DFT (LDA) predicts that Pt3 S4 Se4 Sn1 (P3m1) has a theoretical gap between the highest occupied and lowest unoccupied levels of 0.000 eV.
BEEF-vdW gives a Srᵢ× center in intermetallic SrCu₁₂ (C2/m) (26-atom host supercell, Cu-rich regime) (remark: doubtful: it includes the strain energy of another functional's geometry) an E_f of 5.89 eV.
r2SCAN+rVV10 predicts that a Bi_V× center in α-PbBiVO₅ (32-atom cell, chemical potentials of the pure elements) has an E_f of 7.71 eV.
DFT-HSE06 predicts that the (001) surface of FePd3Au (C2/c) (4.5 Å film) has a net spin moment of 0.81 Bohr magnetons per atom.